Cd6SnSb in P4/mmm, Al incorporated on the Sn sublattice (Al_Sn), on 1 of 4 sublattice sites / GGA-PBEsol / energy of substitution: 0.43 eV